When Mg2TiSn3O10 [No. 8] is calculated with PBE, the mean electron mass is 0.48 electron masses.

We ran PBE+D3(BJ) on Ag2AlInCl8 [P-1] and found that its mean electron mass is 0.58 electron masses.

We ran PBE+D3(BJ) on InGa3Se2S2 [No. 6] and found that its mean electron mass is 0.14 electron masses.

We ran r2SCAN+D3(BJ) on KRbSn2O3 [No. 166] and found that its mean electron mass is 0.26 electron masses.

We ran PBEsol on InAlSO2 [P1] and found that its mean electron mass is 0.25 electron masses.

When K3SbSe4 [No. 161] is calculated with PBE, the mean electron mass is 0.69 electron masses.

When SnSiO4 [No. 3] is calculated with optB88-vdW, the mean electron mass is 0.58 electron masses.

When W2MoS3Se3 [No. 8] is calculated with GLLB-SC (remark: doubtful), the mean electron mass is 0.57 electron masses.

We ran r2SCAN on SnGe4CSi14 [P1] and found that its mean electron mass is 0.28 electron masses.

We ran r2SCAN+rVV10 on a sheet of Sn3S2Se4 [Cm] (1 layer) (remark: doubtful) and found that its mean electron mass is 0.34 electron masses.

When BaSeS [No. 9] is calculated with PBEsol, the mean electron mass is 0.26 electron masses.

We ran PBEsol on Na4ZrSnSe6 [No. 1] and found that its mean electron mass is 0.32 electron masses.

We ran PBEsol on AlAsO4 [No. 82] and found that its mean electron mass is 0.59 electron masses.

We ran PBEsol on BiSbScFeO6 [No. 146] (remark: doubtful) and found that its mean electron mass is 3.20 electron masses.

When Bi4SeS5 [Pm] is calculated with PBE+D3(BJ), the mean electron mass is 0.18 electron masses.

We ran rev-vdW-DF2 on Pb2Ge2SSeTe2 [No. 25] (remark: doubtful: the gap is so narrow that the bands may be inverted) and found that its mean electron mass is 0.15 electron masses.